Calculated properties

- individual K atom on a free-standing 1H-MoSe2 membrane with a defect cut from its upper face by removing one Mo and three Se atoms bonded to it, at the energy maximum along the penetration reaction coordinate: r2SCAN+rVV10 deformation energy of the sheet 1.95 eV